Simulation summary

At the HISS level, the neutral Se_i defect in TiMo3Se5Te3 in P1 (24-atom cell) shows a near-Fermi-level density of states (DOS, window half-width ≈ 0.4 eV) of 0.228 states/eV per atom.
According to PBEsol, Li2MgZrSe4 in P2/m has a volume per atom of 20 Å³/atom.
According to HSE06, NiAu2CuSn2 in Immm (remark: doubtful: it includes the strain energy of another functional's geometry) has a formation energy per atom of -0.1 eV atom⁻¹.
According to N12, Sr2CoTcO6(100) in I4/m (5.5 Å film) (remark: not the ground state) has a magnetic moment of 0.2 μB per atom.
At the r2SCAN+D3(BJ)-ATM level, ordered Ga0.4Al0.6N in C2/m (remark: doubtful) shows a hole effective mass m_h* harmonically averaged over directions of 0.703 mₑ.
At the PBEsol level, Zn substituting for Ag in Ti2AgCu3 in P3m1 (1 in 9) shows a near-Fermi-level density of states (DOS, window half-width ≈ 0.4 eV) of 0.730 states/eV per atom.
According to LDA, Hf2SiGeO8 in I-4m2 (remark: doubtful: it includes the strain energy of another functional's geometry) has a formation energy per atom of -3.3 eV atom⁻¹.
According to PBEsol, EuHg(110) in Pm-3m (13.4 Å film) has a surface energy of 0.7 J/m2.
According to PBEsol, In3Al2P2N2As in Pm has a calculated energy band gap of 0.0 eV.
According to PBEsol, SrMoO4(100) in Cmcm (3.8 Å film) has a surface energy of 0.3 J/m2.
According to r2SCAN, the neutral S_Cu defect in ordered CuS0.5Te0.5 in I-42d (32-atom cell, from the pure elements) has an energy of formation of 1.2 eV.
According to PBEsol, the Si_S defect (site 2 of 3) in Ag3PS4 in Pmn21 (1 in 16) has a ΔE_sub of 1.8 eV.
According to r2SCAN, the Zn_Ag defect in BaAgTeF in P4/nmm (1 in 8) has a ΔE_sub of 1.3 eV.
At the r2SCAN level, Pb2CdSTe2 in P-3m1 shows a volume per atom of 30 Å³/atom.
According to HSE06+D3(BJ), a nanosheet of TaMoSe4 in Pm (1 layer) (remark: doubtful: it includes the strain energy of another functional's geometry) has a formation energy per atom of -0.6 eV atom⁻¹.
According to r2SCAN, the (010) surface of SrCuMnTe3 in P21/m (6.2 Å film) has a magnetic moment of 0.7 μB per atom.
According to optB88-vdW, Rb3NbSe2Te2 in Fmm2 has a volume per atom of 40 Å³/atom.
At the HSE06 level, the Ag_Sn defect in KSn2I5 in Fmmm (1 in 8) shows a calculated max. energy gap near E_F of 2.270 eV and a calculated HOMO-LUMO gap of 0.000 eV.
At the r2SCAN+rVV10 level, ScZrGe(001) in P4/nmm (22.5 Å film) shows a calculated energy band gap of 0.0 eV.
According to PBEsol, NiPd3Ge4 in Cc has a formation energy per atom of -0.5 eV atom⁻¹.
At the PET-OMAD-S (machine-learned potential) level, ordered TaW0.8Mo0.2 in P4/mmm shows a bulk modulus K of 229 GPa.
At the PBEsol level, ZrFe4Si2 in P42/mnm shows a volume per atom of 12 Å³/atom.
At the HSEsol level, ScPbIO6(11-20) in P312 (10.7 Å film) shows a conduction band minimum below the vacuum level of 4.6 eV.
According to HSE06, the (010) surface of Al5P2As2Sb in Cm (8.0 Å film) has a calculated smallest valence-to-conduction band gap at the same k-point of 1.920 eV.